Calculated properties

r²SCAN run on orthorhombic Hf₂N₂S (Immm), hole trapped by its own lattice distortion (remark: no self-trapped carrier was found) finished: energy gain of the trapped state over the delocalized state = 0.00 eV
r²SCAN run on triclinic Cu₂WO₄ (P1̄), electron self-trapping finished: energy gain of the trapped state over the delocalized state = 0.13 eV, energy level below the conduction band minimum = 0.41 eV, distortion energy E_dist = 0.28 eV, hopping activation energy E_a = 0.09 eV
r²SCAN+rVV10 run on rhombohedral RbYS₂ (R3̄m), hole trapped by its own lattice distortion (remark: no self-trapped carrier was found) finished: energy gain of the trapped state over the delocalized state = 0.00 eV
r²SCAN+rVV10 run on monoclinic HgZn₂Te₃ (Cc), hole trapped by its own lattice distortion (remark: no self-trapped carrier was found) finished: energy gain of the trapped state over the delocalized state = 0.00 eV
r²SCAN run on spinel ZnGa₂O₄ (Fd3̄m), hole trapped by its own lattice distortion finished: energy gain of the trapped state over the delocalized state = 0.20 eV, trap level above the valence band edge = 0.94 eV, distortion energy E_dist = 0.74 eV
r²SCAN run on cubic Zn₂Ti₃O₈, hole trapped by its own lattice distortion finished: energy gain of the trapped state over the delocalized state = 0.45 eV, trap level above the valence band edge = 1.60 eV, distortion energy E_dist = 1.15 eV, hopping activation energy E_a = 0.25 eV
r²SCAN run on tetragonal Zn₂TiO₄ (P4₃22), electron self-trapping finished: energy gain of the trapped state over the delocalized state = 0.32 eV, energy level below the conduction band minimum = 1.06 eV, distortion energy E_dist = 0.74 eV
r²SCAN run on monoclinic Cu₂CdSiSeS₃ (Cm), electron self-trapping (remark: no self-trapped carrier was found) finished: energy gain of the trapped state over the delocalized state = 0.00 eV
r²SCAN run on Pb2NbO2(SeO3)2Cl (P21), self-trapped electron finished: energy gain of the trapped state over the delocalized state = 0.17 eV, energy level below the conduction band minimum = 1.52 eV, distortion energy E_dist = 1.35 eV
r²SCAN run on sulvanite-type Cu₃VSe₄, hole trapped by its own lattice distortion (remark: no self-trapped carrier was found) finished: energy gain of the trapped state over the delocalized state = 0.00 eV
r²SCAN run on high-temperature clinoenstatite (MgSiO₃) (C2/c), hole trapped by its own lattice distortion finished: energy gain of the trapped state over the delocalized state = 0.91 eV, trap level above the valence band edge = 2.34 eV, distortion energy E_dist = 1.43 eV, hopping activation energy E_a = 0.42 eV
r²SCAN run on Na2Ca3B5O8(SO4)2(OH)2Cl (C2/c), self-trapped electron finished: energy gain of the trapped state over the delocalized state = 1.09 eV, energy level below the conduction band minimum = 3.90 eV, distortion energy E_dist = 2.81 eV, hopping activation energy E_a = 1.09 eV
r²SCAN+rVV10 run on tetragonal MgCdGe₂As₄ (I4̄), hole trapped by its own lattice distortion (remark: no self-trapped carrier was found) finished: energy gain of the trapped state over the delocalized state = 0.00 eV
r²SCAN run on tetragonal ordered AlAs₀.₅P₀.₅ (P4̄m2), hole trapped by its own lattice distortion (remark: no self-trapped carrier was found) finished: energy gain of the trapped state over the delocalized state = 0.00 eV
r²SCAN run on body-centered tetragonal NbO₂ (I4₁/a), electron self-trapping (remark: The perfect crystal gains by a distortion that a defect or a carrier set off in another calculation, so it is probably unstable at 0 K, and these numbers are for the undistorted form) finished: energy gain of the trapped state over the delocalized state = 0.05 eV, energy level below the conduction band minimum = 0.42 eV, distortion energy E_dist = 0.37 eV
r²SCAN run on monoclinic Ca₄LaO(BO₃)₃ (Cm), hole trapped by its own lattice distortion finished: energy gain of the trapped state over the delocalized state = 0.88 eV, trap level above the valence band edge = 2.27 eV, distortion energy E_dist = 1.39 eV
r²SCAN run on Cu2ZnGeSe2S2 (Pmn21), self-trapped hole (remark: no self-trapped carrier was found) finished: energy gain of the trapped state over the delocalized state = 0.00 eV
r²SCAN+rVV10 run on orthorhombic Ag₃NbSe₂S₂ (Cmm2), electron self-trapping (remark: no self-trapped carrier was found) finished: energy gain of the trapped state over the delocalized state = 0.00 eV
r²SCAN run on forsterite (Mg₂SiO₄) (Pnma), electron self-trapping (remark: no self-trapped carrier was found) finished: energy gain of the trapped state over the delocalized state = 0.00 eV
r²SCAN run on matlockite-type SrClF (P4/nmm), self-trapped hole finished: energy gain of the trapped state over the delocalized state = 1.19 eV, trap level above the valence band edge = 2.98 eV, distortion energy E_dist = 1.79 eV, hopping activation energy E_a = 0.33 eV
r²SCAN run on orthorhombic ordered Sn₀.₅Ge₀.₅O₂ (Cmmm), electron self-trapping (remark: no self-trapped carrier was found) finished: energy gain of the trapped state over the delocalized state = 0.00 eV
r²SCAN+rVV10 run on rhombohedral TlDySe₂ (R3̄m), electron self-trapping (remark: no self-trapped carrier was found) finished: energy gain of the trapped state over the delocalized state = 0.00 eV
r²SCAN+rVV10 run on BaPdTe (I41md), self-trapped electron (remark: no self-trapped carrier was found) finished: energy gain of the trapped state over the delocalized state = 0.00 eV
r²SCAN+rVV10 run on trigonal SrMg₂Bi₂ (P3̄m1), hole trapped by its own lattice distortion (remark: no self-trapped carrier was found) finished: energy gain of the trapped state over the delocalized state = 0.00 eV
r²SCAN run on rhombohedral ordered Hg₀.₅Cd₀.₅O (R3̄m), hole trapped by its own lattice distortion (remark: no self-trapped carrier was found) finished: energy gain of the trapped state over the delocalized state = 0.00 eV
r²SCAN run on skutterudite Co2Ge3S3 (R-3), self-trapped electron (remark: no self-trapped carrier was found) finished: energy gain of the trapped state over the delocalized state = 0.00 eV
r²SCAN+rVV10 run on SnSiSe3 (P21/c), self-trapped hole (remark: no self-trapped carrier was found) finished: energy gain of the trapped state over the delocalized state = 0.00 eV
r²SCAN run on triclinic SrGeO₃ (P1̄), electron self-trapping finished: energy gain of the trapped state over the delocalized state = 0.40 eV, energy level below the conduction band minimum = 2.77 eV, distortion energy E_dist = 2.37 eV
r²SCAN run on tetragonal MgBeSn₂P₄ (I4̄), hole trapped by its own lattice distortion (remark: no self-trapped carrier was found) finished: energy gain of the trapped state over the delocalized state = 0.00 eV
r²SCAN+rVV10 run on orthorhombic Rb₂AgNbS₄ (Fddd), hole trapped by its own lattice distortion finished: energy gain of the trapped state over the delocalized state = 0.05 eV, trap level above the valence band edge = 0.39 eV, distortion energy E_dist = 0.34 eV
r²SCAN run on Sr4AlNbO8 (P21/c), self-trapped electron finished: energy gain of the trapped state over the delocalized state = 0.65 eV
r²SCAN+rVV10 run on orthorhombic ordered CdTe₀.₇₅S₀.₂₅ (Pmn2₁), electron self-trapping (remark: no self-trapped carrier was found) finished: energy gain of the trapped state over the delocalized state = 0.00 eV